First-principles data

## LaCoSi (P4/nmm)
r2SCAN+SOC results
electronic density of states near the Fermi level (within about 0.2 eV): 0.455 states/eV per atom
highest spin moment of any atom: 0.512 Bohr magnetons
magnitude of the largest atomic orbital magnetic moment: 0.010 Bohr magnetons

## NaCaCdInBr6 (R3, #146)
r2SCAN+rVV10 results
formation enthalpy: -1.65 eV per atom

## Hf3C2N (P-3m1, #164)
MS-B86bl results
formation enthalpy: -1.28 eV per atom

## RbTaSI2Cl2 (C2, #5)
r²SCAN results
volume: 36.2 Å³/atom

## SnSi9 (R3m, #160), fixed GeSi9 cell
TASK results
remark: doubtful: so small a gap may close between the k-points
calculated bandgap: 0.09 eV

## Au2SiSe3 (Cmc21, #36)
GGA-PBEsol results
volume: 25.3 Å³/atom

## NbSn3S8 (P-3m1, #164)
r2SCAN+D3(BJ) results
theoretical density: 4.325 g/cc
average nearest-neighbor distance: 2.523 Å
length of lattice vector a: 7.308 Å
lattice parameter c: 5.857 Å
average distance from Sn to its 6 nearest neighbors: 2.577 Å
average distance from Nb to its 6 nearest neighbors: 2.490 Å

## Co3PtSi8 (Pm-3m, #221)
SCAN results
electronic density of states near the Fermi level (within about 0.4 eV): 0.294 states/eV per atom